When Rh at an interstitial site (Rh_i) in hexagonal GaN (charge +2, spin 1/2, about Cs symmetry, nucleus: N with 4 Ga at 1.94 to 2.06 Å and 1 Rh at 2.28 Å, 2.28 Å from the atom with the most spin) is calculated with PBEsol on HSE06 geometries, the isotropic ¹⁴N hyperfine coupling a is 40.9 MHz, the axial ¹⁴N hyperfine coupling b (A∥ = a + 2b) is 5.13 MHz, the quadrupole coupling eQVzz/h of ¹⁴N is 0.88 MHz and the net spin on the atom (in its Voronoi cell) is 0.112 electrons.
When a Ge–O defect pair (GeAl–ON) in 2H-AlN (charge -1, spin 1/2, about C1 symmetry, nucleus: N with 4 Al at 1.88 to 1.90 Å, 3.47 Å from the atom with the most spin) is calculated with DD-PBE0 on HSE06 geometries (remark: this charge is never the stable one), the isotropic ¹⁴N hyperfine coupling a is 17.7 MHz, the axial ¹⁴N hyperfine coupling b (A∥ = a + 2b) is 1.47 MHz, the quadrupole coupling eQVzz/h of ¹⁴N is 0.16 MHz and the net spin on the atom (in its Voronoi cell) is 0.038 electrons.